DFT results

[DFT-r2SCAN] Ba3AgPdO6 [R-3c]: mean Bader charge on silver atoms = 0.73 e, mean Bader charge on barium atoms = 1.56 e, mean Bader charge on palladium atoms = 1.43 e, mean Bader charge on oxygen atoms = -1.14 e
[DFT-r2SCAN] ScRhAuZn [I-4m2]: mean Bader charge on scandium atoms = 1.62 e, mean Bader charge on rhodium atoms = -0.80 e, mean Bader charge on gold atoms = -1.04 e, mean Bader charge on zinc atoms = 0.22 e
[DFT-r2SCAN] VCoSi [F-43m]: mean Bader charge on vanadium atoms = 1.18 e, mean Bader charge on cobalt atoms = -1.12 e, mean Bader charge on silicon atoms = -0.07 e
[DFT-r2SCAN] La2Y2Ag [I4/mmm]: mean Bader charge on lanthanum atoms = -0.01 e, mean Bader charge on yttrium atoms = 0.96 e, mean Bader charge on silver atoms = -1.80 e